Computed values

Formula, System, Functional, Remark, Ni-Cl distance in the transition state (breaking bond) [Å], Cl-Al distance in the transition state (forming bond) [Å], Magnitude of the transition state's imaginary frequency (rigid slab) [cm-1], Net Bader charge on the adsorbate in the transition state [e], Zero-point correction to the forward barrier [eV]
reaction Ni(tmeda)Cl2* + Al* → Ni(tmeda)Cl* + AlCl* on Al-terminated NiAl(100), tmeda: tetramethylethylenediamine, rev-vdW-DF2, "the barrier may be too low, as DFT didn't follow the whole path; the barrier may be far too high, as the path may not begin at the reactant's lowest pose", 4.18, 3.24, 28, -2.43, -0.05